Simulation summary

| Crystal | Space group | System | Functional | Remark | Result | expt. |
|---|---|---|---|---|---|---|
| Rb8Zn11GeS16 | C2 | - | HSE06 | - | calculated electronic band gap 2.91 eV | - |
| Hf4AgHg | P4/mmm | neutral missing Hg atom | r2SCAN+rVV10 | - | ΔM_tot per vacancy 0.00 μ_B | - |
| Na11AgBiNb3O16 | Cm | (010) face | r²SCAN | - | surface energy γ 0.94 J m-2 | - |
| Be3TaN3 | P-6m2 | - | r2SCANh | - | calculated electronic band gap 2.20 eV | - |
| ZnGaPS | Pmn21 | - | r²SCAN | - | mass density 4.13 g/cm³; energy relative to the most stable decomposition products 15 meV atom⁻¹; cohesion energy 3.40 eV/atom | - |
| TlTaO3 | Pm-3m | (210) surface | r2SCAN+rVV10 | - | surface energy γ 0.87 J m-2 | - |
| Cu2O (cuprous oxide) | Pbcm | - | r2SCAN+U+rVV10 | - | E_form -0.52 eV/atom | Cu2O (cubic, Pn-3m): formation enthalpy -166.7 kJ/mol (298 K) |
| Ti2Fe3Zn | P-3m1 | (10-10) face | r²SCAN | - | surface energy γ 2.15 J m-2 | - |
| Tm2MgCS2 | P-3m1 | - | r2SCAN+rVV10 | 4f levels left out | calculated direct gap Eg^dir 1.01 eV | - |
| MgO | P63/mmc | - | a fit to the RPA's screening (on r2SCAN's bands) | - | range-separation parameter 1.44 Å⁻¹ | - |
| Mg6Cr2RhV9O24 | C2/m | - | r²SCAN | - | volume 10.6 Å^3/atom | - |
| NaNi2AlO6 | Cc | (001) face, non-spin-polarized | r2SCAN+U+rVV10 | may be polar | surface energy γ 1.19 J m-2 | - |
| Sr8Cu4(NO4)(AsO4)7 | Pm | - | PBEsol | - | G 19 GPa; elastic modulus 53 GPa | - |
| Lu15BiO24 | R-3 | - | r²SCAN | - | E_form -3.67 eV/atom | - |
| Pd6Ge2Te | P-62m | - | r2SCAN+rVV10 | - | mass density 10.57 g/cm³; energy relative to the most stable decomposition products 35 meV atom⁻¹; cohesion energy 4.59 eV/atom; density of states at the Fermi energy 0.43 per eV per atom | - |
| Ba2HfZrN4 | I-4 | - | r²SCAN | - | net magnetic moment μ 0.00 μB/atom | - |